First-principles data

Task: estimate the DFT-PBEsol result for Ga2AlSb3 (I-4m2).
Answer: lowest zone-centre optic mode frequency (negative when imaginary) 49.34 cm-1, κl,avg (300 K) 30.43 W/(m·K), in-plane (⊥ c) lattice thermal conductivity at 300 K 31.94 W/(m·K) and lattice thermal conductivity (κxx + κyy + κzz)/3 at 300 K with one isotope per element 31.08 W/(m·K)

Q: What does DFT-HSE06 give for PdAg5 (Cmmm) (+2.4% biaxial strain in the (100) plane, other dimensions held)?
A: The calculated bandgap energy is 0.00 eV.

Task: estimate the PET-MAD-S 1.6+D3(BJ) (machine-learned potential) result for Bi2STeCl2 (P3m1) (+2% uniaxial strain along [0001]) (remark: without LO-TO splitting).
Answer: highest phonon wavenumber at q = 0 (without LO–TO splitting) 254 cm-1

Q: What does MACE-MPA-0 (machine-learned potential) give for V3SnO8 (Immm)?
A: The Debye characteristic temperature from elastic data is 638.8 K.

Task: estimate the DFT-r2SCAN result for InAl2NP2 (Imm2) (at 2 GPa).
Answer: largest In–ligand distance in the first coordination shell 2.518 Å and relative change in volume ΔV/V0 -1.832 %

Task: estimate the DFT-HSE06 result for Co2Ni3Ag (P4/mmm) (-0.75% biaxial strain in the (001) plane).
Answer: net magnetic moment μ 1.14 μB per atom

Q: What does DFT-r2SCAN give for stannite Cu2HgSnTe4 (+2.25% biaxial strain in the (001) plane, other dimensions held)?
A: The strain energy Es is 9.460 meV/atom and the average in-plane stress (tensile positive) is 2.111 GPa.

Q: What does DFT-PBEsol give for V2CuGa (P4/mmm)?
A: The mean atomic volume is 12.7 Å^3/atom.